Simulation summary

DFT-LDA run on Nd-doped layered hexagonal AlN (33.3% of cation sites, layers held flat), unstressed, disorder represented by a single Al32Nd16N48 quasirandom cell (remark: not checked against measurements) finished: energy relative to the wurtzite phase = 258.3 meV per formula unit
r2SCAN+rVV10//rev-vdW-DF2 run on the reaction Co(CH3CH(CH3)NCHCNCH(CH3)CH3)* → Co* + CH3CH(CH3)NCHCNCH(CH3)CH3* on Si-terminated CoSi2(111) (remark: this method puts whole depositions too far uphill) finished: reaction energy (each species adsorbed separately) = 0.03 eV
HSE06 hybrid DFT run on tetragonal HfSiO4 (hafnium orthosilicate) in I4_1/amd, oxygen vacancy neighboring a silicon vacancy (V_O–V_Si), most stable geometry for each charge state (remark: not checked against measurements) finished: lowest principal value of the elastic dipole (positive if it expands the crystal) (charge -2, Fermi level at the valence band top) = 4.7 eV, middle principal value of the elastic dipole (positive if it expands the crystal) (charge -2, Fermi level at the valence band top) = 7.2 eV, highest principal value of the elastic dipole (positive if it expands the crystal) (charge -2, Fermi level at the valence band top) = 16.6 eV
PBEsol on HSE06 geometries run on quartz (silicon dioxide) in P3_221, germanium-for-silicon substitution neighboring a phosphorus-for-silicon substitution (Ge_Si–P_Si), charge 0, spin 1/2, about C1 symmetry, nucleus: O with 1 P at 1.49 Å and 1 Ge at 2.12 Å, 2.12 Å from the atom with the most spin (remark: this charge is never the stable one) finished: isotropic ¹⁷O hyperfine coupling a = -168 MHz, axial ¹⁷O hyperfine coupling b (A∥ = a + 2b) = -20.6 MHz, quadrupole coupling eQVzz/h of ¹⁷O = -4.76 MHz, net spin on the atom (in its Voronoi cell) = 0.152 electrons
one-shot HSE06 on r2SCAN+rVV10 orbitals and geometries run on vacuum-separated Hf0.5Zr0.5O2 (100) slab containing 4 cation planes and constructed from the non-centrosymmetric orthorhombic structure (space group Pca2_1), polar axis along c, alternating Hf and Zr planes, clean surfaces (remark: not checked against measurements; it may have no barrier to the lower form; only metastable) finished: surface energy (mean of both faces) = 1.4 J/m², energy relative to the bulk monoclinic (P21/c) phase = 627.4 meV per cation
transition-state theory on optB88-vdW//r2SCAN+rVV10 run on bare Cu(111), reaction Ru(EtCp)2 → Ru(EtCp)* + EtCp* (Ru(EtCp)2 = bis(ethylcyclopentadienyl)ruthenium) at a full inhibitor layer of butylamine (bound by BuNH2 → C4H10N* + ½ H2; 6.1 per nm²), less one molecule per cell,, 1.48 nm² cell, gas at 10 Pa (remark: not checked against measurements; from a constrained structure, not a true saddle; the final products' energy is unknown; the inhibitors move aside, over an unknown barrier; with estimated vibrations) finished: log10 of the net rate per site in s⁻¹, ignoring competing reactions (150 °C) = -64.7, log10 of the net rate per site in s⁻¹, ignoring competing reactions (250 °C) = -52.5, log10 of the net rate per site in s⁻¹, ignoring competing reactions (350 °C) = -44.1
HSE06 on r2SCAN+rVV10 geometries run on freestanding (001)-oriented tetragonal ZrO2 (P42/nmc) thin film with a thickness of 6 cation layers, Miller indices referred to a 3.6 × 3.6 × 5.2 Å cell, NH substituted for O, 1 per 26 Å² surface cell on each side (remark: not checked against measurements; sensitive to the arrangement of H) finished: magnitude of the difference between its faces' vacuum levels = 0.00 eV, change in ionisation energy from the bare film (from the bulk band edge, mean of both faces) = -0.99 eV
r2SCAN meta-GGA run on cubic MgO (magnesia) in Fm-3m, tensile axis ∥ [100], all other σij = 0 finished: lowest phonon frequency (over a small supercell's wavevectors without the translations, negative if imaginary, at 10% tensile strain) = -0.91 THz
r2SCAN+rVV10 run on β-Si3N4(0001) terminated with 6.0 NH2 and 6.0 NH groups per nm², reaction N-H* + Ti(NMe2)4 → N-Ti(NMe2)3* + HNMe2 (first ligand exchange), surface supercell of 1.50 nm² finished: zero-point correction to the activation barrier (from the adsorbed state) = -0.11 eV, zero-point correction to the transition-state energy (relative to the separated reactants) = -0.10 eV, zero-point correction to the adsorption energy before reaction = 0.01 eV, zero-point correction to the reaction energy (from the separated reactants to the separated products) = 0.02 eV
harmonic transition-state theory on rev-vdW-DF2 run on the reaction SiBrI2* → SiBrI* + I* on Si/Ti-terminated C54-TiSi2(131) (axes a < b < c) (remark: this method missed its lab check on barriers; a bond is so stretched that an adsorbate may be little more than its pieces) finished: log10 of the backward rate constant in s⁻¹ (300 °C, per site at unit coverages) = 2.5
PBE0-D3(BJ)/SMD//B3LYP-D4 run on the aqueous cleavage of the Si-Si bond of SiH3-SiH3 (a cluster model of silicon) by OH⁻ with N(CH3)4⁺, 3 further explicit waters, etchant at 1 mol/L, its parts already together, associative path (remark: this method missed its lab check) finished: Gibbs energy of the reactant complex relative to the separated reactants (25 °C) = 20.8 kJ/mol, Gibbs energy of the first transition state relative to the separated reactants (Si-O forms, 25 °C) = 44.4 kJ/mol, Gibbs energy of the first intermediate relative to the separated reactants (adduct, 25 °C) = 32.8 kJ/mol, Gibbs energy of the second transition state relative to the separated reactants (Si-Si breaks, 25 °C) = 36.1 kJ/mol, Gibbs energy of the second intermediate relative to the separated reactants (with the bond broken and a new group on the center, 25 °C) = 25.4 kJ/mol, Gibbs energy of the third transition state relative to the separated reactants (H transfer, 25 °C) = 23.3 kJ/mol
DFT (PBEsol) run on N impurity at the Sigma 11 (113) symmetric tilt boundary about [1-10] in fcc Rh, solute coverage of one atom per 0.84 nm² (remark: only its sign in r2SCAN was checked against measurements) finished: Rice-Wang change in the work of separation per solute atom (negative if embrittling) (solute at its most stable site on either fracture surface) = -1.82 eV
transition-state theory on rev-vdW-DF2//r2SCAN+rVV10 run on a-Al2O3 with an OH site density of 7.2 sites/nm², reaction O-H* + Ru(chd)(CO)3 → O-Ru(CO)3(chd·H)* (Ru(chd)(CO)3 = tricarbonyl(1,3-cyclohexadiene)ruthenium), 1.11 nm² surface unit cell, gas-phase pressure of 10 Pa (remark: this method missed its lab check on sticking probabilities; a lower path may exist; one patch of a glass that a learned potential made; the product can fall back, so it assumes a further step that takes 1 s; the slab has a lower form; with estimated vibrations) finished: log10 of the net rate per site in s⁻¹, ignoring competing reactions (150 °C) = -18.1, log10 of the net rate per site in s⁻¹, ignoring competing reactions (250 °C) = -17.4, log10 of the net rate per site in s⁻¹, ignoring competing reactions (350 °C) = -16.8, log10 of the net rate per site in s⁻¹, ignoring competing reactions (450 °C) = -16.4
ωB97M-V//ωB97X-D3(BJ) run on reactant complex of the gas-phase oxidative addition Ir(acac)(CO) + H2O → IrH(acac)(OH)(CO), singlet; acac: acetylacetonate (remark: not checked against measurements) finished: enthalpy at 298 K relative to the separated reactants = -123.9 kJ/mol
HSE06 band edges on the r2SCAN+rVV10 line-up run on (0001)-oriented wurtzite Al0.67Sc0.33N between shorted (111)-oriented aluminum electrodes, 8 cation planes thick, ordered alloy with zigzag chains of the rarer cation, fcc Al strained to fit the film, abrupt single-domain model, with 1 N added for each outermost cation at its top interface, polarized away from the top interface (remark: this method missed its lab check; an electrode reconstructed) finished: electron barrier (interface that the polarization points away from) = 1.86 eV, electron barrier (interface that the polarization points toward) = 1.36 eV, hole barrier (interface that the polarization points away from) = 2.20 eV, hole barrier (interface that the polarization points toward) = 2.69 eV
r2SCAN with HSE06 band edges run on monoclinic Al7InN8 in Cm, nickel-for-indium substitution (Ni_In), ordered phase of the alloy (remark: a charge may not be stable; this method missed its lab check) finished: highest stable charge = 2 e
ωB97M-V//ωB97X-D3(BJ) run on gaseous SiH2F2, name: difluorosilane (remark: the ion is at best metastable) finished: adiabatic electron affinity = -0.83 eV
r2SCAN + SOC + Boltzmann transport run on beta-ZrSi in Cmcm (remark: the same calculation in r2SCAN missed its lab check) finished: phonon-limited resistivity at 673 K (along a) = 38.0 μΩ cm, phonon-limited resistivity at 673 K (along b) = 36.8 μΩ cm, phonon-limited resistivity at 673 K (along c) = 28.8 μΩ cm, phonon-limited resistivity at 673 K (averaged over directions) = 34.0 μΩ cm
rev-vdW-DF2 run on Si2H6 adsorbed on Ru(0001)-(2×2)-O with 0.25 ML O in hcp hollows, coverage 0.99 per nm², reacted: split into 2 × SiH2 (on O and Ru) and 2 × H (on Ru), 2 Si-H and 1 Si-Si bonds opened (remark: not checked against measurements) finished: reactive adsorption energy from the gas (negative if exothermic) = -5.36 eV
ωB97M-V//ωB97X-D3(BJ) run on loss of F⁺ from gas-phase RhF2(NH2)⁺ leaving neutral RhF(NH2) (remark: not checked against measurements; a ground state's spin is unsure) finished: dissociation energy at 0 K = 11.04 eV
r2SCAN + defect scattering theory run on orthorhombic HfSi2 (hafnium disilicide) in Cmcm, chlorine-for-silicon substitution (Cl_Si), 4c Si position, closest atom Si at 2.58 Å (remark: not checked against measurements) finished: residual resistivity in the dilute limit (averaged over directions) = 46.2 μΩ cm per at.%, residual resistivity in the dilute limit (along a) = 21.1 μΩ cm per at.%, residual resistivity in the dilute limit (along b) = 105 μΩ cm per at.%, residual resistivity in the dilute limit (along c) = 11.9 μΩ cm per at.%
a collision-limit estimate on PBE0-D3(BJ) run on gas-phase reaction TeHBr → TeH + Br (remark: not checked against measurements; spin-orbit coupling is treated only roughly) finished: log10 of an upper bound on the high-pressure rate constant in s⁻¹ (200 °C) = -7.5, log10 of an upper bound on the high-pressure rate constant in s⁻¹ (300 °C) = -3.6, log10 of an upper bound on the high-pressure rate constant in s⁻¹ (400 °C) = -0.8
r2SCAN+rVV10 run on tetragonal (P42/nmc) ZrO2 with Ge on 3.12% of the cation sites, stress-free, one quasi-random Zr31GeO64 cell (remark: not checked against measurements) finished: shortest edge of the pseudocubic cell = 5.077 Å, middle edge of the pseudocubic cell = 5.077 Å, longest edge of the pseudocubic cell = 5.195 Å
r2SCAN+rVV10 run on porous OSG (SiCOH) with CH3/Si = 2/3 (Si27C18O45H54 cell), one Kr atom, single-cell bottleneck, center-to-nearest-atom distance 2.49 Å in the pristine glass, closest approach 2.95 Å between Kr and H, evaluated at the transition state (remark: the glass is a bond-switching model) finished: Bader charge of Kr = 0.01 e, largest displacement of an atom of the glass = 1.02 Å, strain energy of the glass = 0.05 eV
ωB97M-V/SMD//B3LYP-D4 with 12 explicit outer waters plus a DLPNO-CCSD(T) correction found without them run on reaction [Y(HO2)(H2O)6]²⁺ + HO2⁻ ⇌ [Y(HO2)2(H2O)5]⁺ + H2O in aqueous solution, ligand, in any protonation state: peroxide (remark: the same calculation in ωB97M-V/SMD missed its lab check; the method's mean absolute error on like measurements is 2.3 log units) finished: log10 of the binding constant at 25 °C = 5.6
rev-vdW-DF2//r2SCAN+rVV10 run on 2×1 reconstruction of the clean Si(001) surface, reaction GeH3Cl(g) → GeH3* + Cl* (dissociative adsorption; the two halves go to facing atoms of two dimer rows) at whichever two nearby dimer atoms give the lowest path (bare Si and bare Si), surface supercell of 2.36 nm² (remark: not checked against measurements) finished: adsorption energy before reaction (negative if bound) = -0.60 eV, reaction energy (from the separated reactants to the product, at the best site found) = -2.51 eV
transition-state theory on optB88-vdW//r2SCAN+rVV10 run on bare platinum(111), reaction MoCl5 → MoCl4* + Cl* at a full inhibitor layer of acetic acid (bound by AcOH → C2H3O2* + ½ H2; 7.2 per nm²), 1.67 nm² surface unit cell, gas-phase pressure of 10 Pa (remark: not checked against measurements; a surface atom is drawn up, over an unknown barrier; an inhibitor lifts off the surface, over an unknown barrier; an unconfirmed saddle; each molecule is taken to wait as the bound ion; includes a rearrangement of the surface; the inhibitors move aside, over an unknown barrier; with estimated vibrations) finished: log10 of the reverse rate constant in s⁻¹ (400 °C) = 5.8
HSE06 on r2SCAN geometries run on amorphous oxide of Ga and Zn in the atomic ratio 1:5, O atom (neighbours Zn at 1.97 Å (which has 4 O), Ga at 1.97 Å (5 O), Zn at 2.03 Å (5 O); 3.22 Å from the defect) at an O vacancy holding two H (charge 0; as two H on metals; the missing O was bonded to 2 Ga and 1 Zn; nearest metals Ga at 1.7 Å, Zn at 1.9 Å, Ga at 2.9 Å, Zn at 3.4 Å and Zn at 3.6 Å) (remark: such values missed their lab check; a learned potential made the glass; includes a lasting rearrangement of the glass) finished: quadrupole coupling C_Q of ¹⁷O = 5.53 MHz, field-gradient asymmetry η = 0.44
HSE06 hybrid DFT run on an N dangling bond (backed by two Si) near the interface of SiO2 on Si3N4 (model 2), 5.1 Å into the amorphous Si3N4 from interface 1 (remark: one site in one model; this method missed its lab check) finished: effective correlation energy U (charge 0) = 0.80 eV
HSE06 on r2SCAN geometries run on a-InGaZnO (In:Ga:Zn = 2:2:1), O atom (bonded to 3 In; 3.83 Å from the defect) at interstitial H (charge -1; as H on metal; nearest metals In at 1.9 Å, In at 2.0 Å, Ga at 2.6 Å, Ga at 3.1 Å and In at 3.1 Å) (remark: such values missed their lab check; a learned potential made the glass; usually not the lowest form at this charge) finished: quadrupole coupling C_Q of ¹⁷O = 3.63 MHz
HSE06 (relaxed in HSE06) run on F_O defect in a-In-Ga-Zn-O with a cation ratio of In:Ga:Zn = 4:2:3, O site, original bond lengths Ga–O 1.82 Å, Zn–O 1.97 and 2.02 Å, In–O 2.26 Å (remark: a learned potential made the glass; not checked against measurements; one site in one model) finished: transition level below conduction band (+1/-1) = -0.86 eV
scalar-relativistic CCSD(T) run on an isolated pair of neutral Co and Tc atoms, lowest electronic state found, relative to the separate atoms (remark: not checked against measurements) finished: interaction energy (0.3 Å apart) = 7531.9 eV, interaction energy (0.35 Å apart) = 5049.9 eV, interaction energy (0.4 Å apart) = 3512.9 eV, interaction energy (0.45 Å apart) = 2502.4 eV, interaction energy (0.5 Å apart) = 1831.8 eV, interaction energy (0.6 Å apart) = 1003.1 eV